DFT results

* NbAu2 [P6/mmm]: r²SCAN E_f -0.16 eV atom⁻¹
* CaSnN2 [R-3m]: r2SCAN+rVV10 E_f -0.70 eV atom⁻¹
* CaGa3 [Pm-3m]: r²SCAN E_f -0.29 eV atom⁻¹
* KBiF4 [P21/m]: r²SCAN E_f -2.77 eV atom⁻¹
* Cu2GeTe3 [Pm]: rev-vdW-DF2 E_f -0.04 eV atom⁻¹ [experiment: Cu2GeTe3 (phase not stated): formation enthalpy -92 kJ/mol (298 K, EMF)]
* Ca(SCN)2 [P42/nmc]: r2SCAN+rVV10 E_f -0.45 eV atom⁻¹
* KPtC6Sb2 [P3m1]: r²SCAN E_f -0.17 eV atom⁻¹
* NiGe2Se4 [P2/m]: r2SCAN+rVV10 E_f -0.29 eV atom⁻¹
* BeF6 [I4/mmm]: r²SCAN E_f -1.29 eV atom⁻¹
* ZnIn2SnN4 [Pc]: r²SCAN E_f -0.09 eV atom⁻¹
* Hg6(PF6)Te4F3 [I4/m]: r²SCAN E_f -1.50 eV atom⁻¹
* Li2Si5O11 [C2]: r2SCAN+rVV10 E_f -2.93 eV atom⁻¹
* NaLa(SO4)2·H2O [P3121]: r²SCAN E_f -2.02 eV atom⁻¹
* BaZr2SbTe5 [Imm2]: r2SCAN+rVV10 E_f -0.96 eV atom⁻¹
* Li2ZrTeO6 [R3]: HSE06 E_f -2.17 eV atom⁻¹
* NaSr3Mg4Rh2 [Pm]: r²SCAN E_f -0.23 eV atom⁻¹
* Zr2TiTe2 [I4/mmm]: r2SCAN+D4 E_f -0.81 eV atom⁻¹
* BaCu2O2 [I41/amd]: r2SCAN+rVV10 E_f -1.52 eV atom⁻¹
* AgAlSeS [P3m1]: r²SCAN E_f -0.74 eV atom⁻¹
* N2BrCl [Pmma]: r2SCAN+D4 E_f -0.04 eV atom⁻¹
* gallium(II) selenide [C2/m]: r2SCAN+rVV10 E_f -0.59 eV atom⁻¹ [experiment: GaSe (phase not stated): formation enthalpy -146.4 kJ/mol (298 K)]
* Mg2Pt2B [P4/mbm]: PBEsol E_f -0.46 eV atom⁻¹
* LaBi2Te2I5 [Pm]: HSE06+D3 E_f -0.89 eV atom⁻¹
* BaSrTaSbO6 [R3]: r2SCAN+rVV10 E_f -2.79 eV atom⁻¹